r²SCAN predicts that a Zn atom (bonded to 4 O; 2.65 Å from the defect) at an O vacancy holding two H (charge +2; as one H on metal and a hydroxyl; the missing O was bonded to 2 In, 1 Ga and 1 Zn; nearest metals Ga at 1.7 Å, Zn at 2.0 Å, In at 2.6 Å, In at 2.9 Å and Ga at 3.1 Å) in low-density a-InGaZnO4 (ρ = 5.53 g/cm³) (remark: not checked against measurements; a learned potential made the glass; without the cell's charged background, about 0.2 eV higher per unit of positive charge; with the core hole its sign may differ) has a Zn 1s binding energy shift without final-state effects, relative to the Zn average in the defect-free film of -0.30 eV and an initial-state zinc 1s core-electron binding energy minus that of the same atom without the defect of 0.21 eV.